First-principles data

| Formula | Symmetry | Case | Method | Remark | Result |
|---|---|---|---|---|---|
| CrGa | Pm3̄m | - | HSEsol | - | largest atomic spin magnetic moment 3.651 Bohr magnetons |
| InAu3O6 | P-1 | - | r2SCAN meta-GGA | - | G_H 40.32 GPa; E_Hill 108.5 GPa; ν_H 0.345; isotropic aggregate V_P 4.193 km/s; transverse elastic wave velocity in the polycrystal 2.039 km/s |
| MoIr₂Co | Ama2 | +2% [100] uniaxial strain | DFT (PBEsol) | - | N(E) within ~0.2 eV of E_F 0.766 states/eV per atom; spin polarisation in the vicinity of the Fermi level 3.39 %; largest atomic spin magnetic moment 0.392 Bohr magnetons; energy difference ΔE with respect to the unstrained lattice 8.256 meV atom⁻¹; uniaxial tensile stress (negative in compression) 9.736 GPa |
| Fe₆Co | R3̄m | P = 1.5 GPa | DFT (PBEsol) | - | net magnetization 2.23 μ_B/atom |
| ordered Mg₀.₂₅Hg₀.₅Zn₀.₂₅Te | I4̄ | at the lattice parameters of CdHg₂ZnTe₄ | MACE-MPA-0 (machine-learned potential) | - | G_H 15.20 GPa; E_Hill 39.80 GPa; elastic tensor component C11 47.35 GPa; elastic tensor component C12 28.02 GPa; elastic tensor component C13 28.57 GPa; elastic tensor component C33 47.04 GPa |
| Ba₂RuZnO₆ | Fm3̄m | - | r2SCAN meta-GGA | not the ground state | volume 13.1 A^3/atom |
| ScPt₅In₂ | I4/mmm | biaxial ε_∥ = -0.75%, (001) plane | PET-OMAD-S (machine-learned potential) | - | volume 16.3 A^3/atom |
| Rb₂MoOCl₅ | I4mm | - | HSE06 hybrid DFT | - | net magnetization 0.11 μ_B/atom |
| ordered BaIn₂.₅Al₁.₅ | P4̄m2 | P = 1 GPa | DFT (PBEsol) | - | computed E_gap 0.00 eV |
| C5FeO5 | C2/c | at 2 GPa | HSE06+D3 | doubtful | reciprocal of the direction-averaged inverse hole effective mass 5.303 mₑ |
| ZrTa2SiC4 | P3m1 | - | DFT (PBEsol) | - | elastic tensor component C33 249.9 GPa; elastic tensor component C44 41.52 GPa; ν_H 0.363; isotropic aggregate V_P 5.702 km/s; transverse elastic wave velocity in the polycrystal 2.644 km/s; Debye temperature from elastic constants 372.9 K |
| TiV₅Mo₂ | I4/mmm | - | r²SCAN+rVV10 | - | volume 14.1 A^3/atom |